Calculated properties

monoclinic hafnium dioxide, interstitial H next to Ca incorporated on the Hf sublattice | HSE06 (remark: shallow levels aren't counted) | lowest stable charge state -3 e